Si(100)-(2×1), with one OH and one H on each dimer, and every OH on the same side of the row, etch step (*Si)2(*SiH)Si(OH) + HF(g) + HF(g) → (*Si)(*SiH)SiF(OH) + *SiH + HF(g) (HF breaking the Si-Si back bond, with a second HF as the proton's relay), 1.18 nm² cell by HSE06-D3(BJ)//r²SCAN+rVV10 (remark: not checked against measurements) => total co-adsorption energy of the two molecules in the initial state, negative for binding -1.37 eV, ΔE_rxn (separated reactants → separated products) -0.75 eV, reaction energy from the separated reactants to the adsorbed products, before desorption -0.98 eV, energy change on desorption of the gaseous product 0.23 eV